Computed values

fluorinated alpha-Al2O3(0001), 10.2 F/nm², reaction Al* + TMEDA(g) → Al(TMEDA)* (TMEDA = tetramethylethylenediamine) at a top Al atom (originally bonded to 3 F and 3 O), in a rebuilt form of the surface, 1.37 nm² cell / rev-vdW-DF2//r2SCAN+rVV10 (remark: not checked against measurements; the starting site has a lower form; the surface has many rebuilt forms, and lower ones may exist) / reaction energy of the ligand's uptake: -2.16 eV